Computed values

Task: estimate the r2SCAN+U result for La2CoGaO6 (R-3).
Answer: net spin moment 0.0 Bohr magnetons per atom

Q: What does r²SCAN give for Ag2Zn (C2/c)?
A: The average interband contribution to Im(ε) in the 800–2500 nm range is 35.

Task: estimate the r²SCAN result for ZnGa6Sn (P-1).
Answer: color coordinate L* 92, CIELAB a* -1, b* -4 and C* 4

Q: What does r2SCAN+rVV10 give for C6H4Cl3CsN2O3 (P21/m)?
A: The E(VB) − E(VB−1) is 0.39 eV.

Task: estimate the r²SCAN result for Ca2ZrPt7P3 (I-4m2).
Answer: G-modulus 55.4 GPa, Young's modulus 149 GPa, Poisson's ratio (μ) 0.35, D_calc 12.1 g/cm3, hydrostatic bulk modulus 162 GPa and universal elastic anisotropy index 0.03

Task: estimate the r²SCAN result for MoMnCo (Imma).
Answer: Bader partial charge averaged over Mo sites 0.40 e, Bader partial charge averaged over Mn sites 0.15 e and Bader partial charge averaged over Co sites -0.55 e

Task: estimate the r²SCAN result for Sc3InS (Pnma).
Answer: E_form -1.1 eV atom⁻¹

Q: What does r²SCAN give for W2Cr3Ge (R-3m)?
A: The EFG V_zz (Ge) is -10.8 ×10²¹ V/m², the EFG asymmetry parameter η at the Ge site is 0.04, the modulus of the germanium nuclear quadrupole coupling e²Qq/h is 51.4 MHz and the Ge NQR frequency ν_NQR (highest line) is 8.57 MHz.

Q: What does r²SCAN give for Ca6ZnIn (I4/mmm)?
A: The ε_2^inter(3 eV) is 4.4 and the ε_2^inter(5 eV) is 3.4.

Q: What does r2SCAN+rVV10 give for RbTlI2 (R-3m)?
A: The conduction-band effective mass parallel to the ab plane is 0.35 mₑ and the c-axis electron effective mass is 1.2 mₑ.

Task: estimate the r²SCAN result for CrFe8 (I4/mmm).
Answer: energy width ΔE of the hyperbolic window 0.00 eV and average interband contribution to Im(ε) in the 800–2500 nm range 40

Q: What does r²SCAN give for Chevrel-phase Mo3S4?
A: The resistivity × MFP, worst axis is 38.8 ×10⁻¹⁶ Ω m².